DFT results

Within PBEsol, ZrCo6Ge3Si3 (P-6m2, hexagonal) (under biaxial strain of +0.8% in the (0001) plane) is found to have a volume of 12.4 Å^3/atom.